Computed values

We ran PBEsol on rescaled r²SCAN geometries on a free-standing 0.67 nm thick (100) film of NbP (space group I41md) (4 atomic layers, with 2.6 Cl atoms/nm² adsorbed in an ordered layer on the top face) (remark: not checked against measurements) and found that its adsorption energy per Cl atom (against ½ Cl2, negative if bound, without zero-point energy) is -3.77 eV.
We ran rev-vdW-DF2 on the band of the antisymmetric C-H stretch of CH3 bonded to C (6 modes per cell) at the reacting site after the step SiH3(NiPr2) → SiH3* + NiPr2* on bare Mo(110) (1.1 nm² cell) (remark: the product may have lower forms) and found that its mean length of the stretching bonds is 1.101 Å.